Computed values

Calculations on tetragonal (P42/nmc) HfO2 with N on 3.12% of the anion sites and compensating vacancies on 1.56% of the O sites (clamped to the polar phase's (111) plane at 0% biaxial strain, in its own lowest orientation, Hf32O61N2 cell) with HSE06 on r2SCAN+rVV10 geometries (remark: not checked against measurements; the tetragonal cell is distorted, and is tetragonal only on average) yield a highest occupied level relative to that of the polar Pca2_1 film, aligned at the anions of 0.10 eV and a lowest unoccupied level relative to that of the polar Pca21 film, aligned at the anions of 0.76 eV.
With r²SCAN, we obtain for a regular Zn atom (as a self-trapping site) near the interface of amorphous Al2O3 on amorphous InGaZn4O7 (d = 3.5 Å from interface 2 into a-InGaZn4O7, local coordination 4 × O) (remark: one site in one model; shallow levels aren't counted) a stable charge q between the valence and conduction band edges of a-InGaZn4O7 of 0.00 e.
With ωB97X-D3(BJ), we obtain for the gas-phase ligand exchange Ti(N(CH3)2)4 + SiH(CH3)3 → TiH(N(CH3)2)3 + Si(CH3)3(N(CH3)2) an activation entropy at 298 K and 1 bar relative to the separated reactants on the singlet surface of -223.8 J/(mol K) and a zero-point energy of the singlet transition state relative to the separated reactants of 13.8 kJ/mol.
Calculations on dissociation of adsorbed BHOC(CH3)(CHC(CH3)(O)) into acac* and BH* on Pt(111) (acac: acetylacetonate) with optB88-vdW//rev-vdW-DF2 (remark: the same calculation in rev-vdW-DF2 missed its lab check) yield an energy barrier for the surface reaction from the adsorbed initial state of 1.09 eV.